Simulation summary

At the PBEsol level, cubic InN4Nb3 [Pm-3m, cubic] shows a B_0 of 277 GPa. At the HSE06 level, monoclinic Al3In3P5Sb [Cm, monoclinic] shows a computed band gap E_g of 2.06 eV. At the PBEsol level, a neutral nitrogen vacancy defect (v_N) (site 2 of 4) in monoclinic GeN4Si2 [P2_1/m, monoclinic] (28-atom cell, from the pure elements) (remark: doubtful: it includes the strain energy of another functional's geometry) shows a formation energy E_f of 4.64 eV. At the PBE level, the (0001) surface of hexagonal close-packed Tb (5.8 Å film) (remark: not the ground state) shows a total magnetic moment per atom of 6.34 μ_B/atom. According to PBEsol, a neutral molybdenum vacancy defect (v_Mo) in trigonal MoN4Nb2Ti [P-3m1, trigonal] (32-atom cell) has an average outward displacement of the defect's nearest neighbors of 0.028 angstrom and a largest atomic shift in the host crystal of 0.141 angstrom. At the LDA level, a neutral Al vacancy (next to 10 Al and 2 Cu) in CuAl6 [C2/m] (28-atom cell, Cu-rich) (remark: doubtful: it includes the strain energy of another functional's geometry) shows a formation energy E_f of 0.79 eV. At the PBE level, an antimony dopant on a tin site (Sb_Sn) (next to 2 Ge and 2 Si) in monoclinic ordered Si0.5Ge0.1Sn0.4 [Cm, monoclinic] (12.5% Sb) shows a computed gap between the highest occupied and lowest unoccupied levels of 0.000 eV. At the PBEsol level, the (100) surface of tetragonal AgAlCo [I4mm, tetragonal] (8.7 Å film) shows an average nearest-neighbor distance ⟨d_NN⟩ of 2.457 angstrom, a film thickness (nucleus to nucleus) of 7.825 angstrom and a smallest interatomic separation of 2.287 angstrom. At the PBE0@PBE level, the (110) surface of B3 OZn (11.3 Å film) shows an E_vac − E_VBM of 7.82 eV. Experimentally, OZn (P63mc) has an ionisation energy of 8 eV (approximate). According to PET-MAD-S 1.6 (machine-learned potential), a silicon dopant on an aluminum site (Si_Al) (next to 8 Al and 4 Cu) in tetragonal Al3Cu2 [I4/mmm, tetragonal] (1 in 15) has a substitution energy E_sub of 0.57 eV. According to LDA, a neutral Al vacancy in Al3InN4 [Pm-3m] (32-atom cell, from the pure elements) has a formation energy E_f of 5.39 eV. At the LDA level, the (010) surface of Zr2SiGe [P21/m] (5.8 Å film) (remark: doubtful: it includes the strain energy of another functional's geometry) shows a surface energy σ of 2.02 J/m².